DFT results

When gaseous CrO2I2 (name: diiododioxochromium) is calculated with CCSD(T)//ωB97X-D3(BJ) (remark: not checked against measurements; a large triples correction; spin-contaminated; probably a little low, as the bonds to iodine come out too short), the anion vertical detachment energy is 3.69 eV.
When the reaction cyclo[C(CH3)CHC(CH3)OSiO]* → SiOC(CH3)(CHC(CH3)(O))* on Rh(111) is calculated with RPBE//rev-vdW-DF2, the activation barrier from the adsorbed reactant is 1.22 eV.